DFT results

LDA run on NbReS4 (P-6m2) finished: D(E) averaged from about 0.2 eV below to about 0.2 eV above E_F = 0.763 states/eV per atom
PBE run on Pb2V2O7 (lead pyrovanadate) (Fd-3m) finished: VRH shear modulus G = 72.82 GPa, modulus of elasticity (Hill average) = 188.5 GPa, C11 = 244.7 GPa, C12 = 106.8 GPa, C44 = 75.55 GPa
r²SCAN+D3(BJ) run on ScTaP2Cl2 (P-6m2) finished: volume = 19.3 Å³ per atom
HSE03 run on Sc2GaN3 (P-3m1) finished: calculated lowest direct band-gap energy E_dir = 2.292 eV